Q: What does r²SCAN+rVV10 give for the reaction O-MoCl4* + H2O → O-MoCl3(OH)* + HCl (co-reactant's ligand exchange; following O-H* + MoCl5 → O-MoCl4* + HCl; the grafted Mo is bonded to one O of the surface) on hydroxylated α-cristobalite SiO2(101) with 4.9 single silanols per nm² (1.63 nm² cell)?
A: The lower limit of the transition-state imaginary frequency is 63 cm⁻¹.